Computed values

(110) surface of aluminum, initially bare, with 1.1 fluorine atoms added per square nanometer, recoil ejection of F from the surface, outermost F atom with 1 F-Al bond to the surface, 6.581 eV recoil along the outward surface normal, 0.90 nm² cell, 0 K, single trajectory | r²SCAN molecular dynamics (remark: the fragment may still share charge with the slab where its flight was stopped) | site-projected magnetic moment of the F (atomic spheres) at 74.97 fs: 0.44 Bohr magnetons